Computed values

CoAl (space group P4/nmm, tetragonal)
functional: PBEsol
calculated density: 5.853 g/cm3
mean nearest-neighbour distance: 2.400 Å
a-axis lattice constant: 2.994 Å
c lattice constant: 5.440 Å
average nearest-neighbor distance at the 10-coordinate Co site: 2.536 Å
experiment: CoAl (Pm-3m): density = 6.04 g/cm³

SbBP2 (space group P3m1, trigonal), external pressure of 1.5 GPa
functional: PBEsol
density of states N(E) averaged over approximately E_F ± 0.4 eV: 0.283 states/eV per atom

NiCoFe2 (space group Pmm2, orthorhombic)
functional: PBEsol
density of states N(E) averaged over approximately E_F ± 0.4 eV: 1.132 states/eV per atom
largest atomic spin magnetic moment: 2.462 Bohr magnetons

GaInCu2S4 (space group I-4, tetragonal)
functional: PBEsol
V/N: 19.5 Å³/atom

PdPtSi2 (space group Pmn21, orthorhombic)
functional: SCAN
density of states N(E) averaged over approximately E_F ± 0.2 eV: 0.251 states/eV per atom

TiHfPb2O6 (space group Pmm2, orthorhombic), (001) plane strained biaxially by +1%
functional: PBEsol
total energy per atom referenced to zero strain: 1.886 meV atom⁻¹
average in-plane stress (tensile positive): 2.248 GPa

GaSBr (space group Pmmn), -1.2% uniaxial strain along [010]
functional: GW (G0W0 from PBE)
theoretical VBM–CBM gap: 2.36 eV

WSiC2 (space group P63mc, hexagonal), ε_[11-20] = +3%, uniaxial
functional: PBE
average Poisson strain: -0.716 %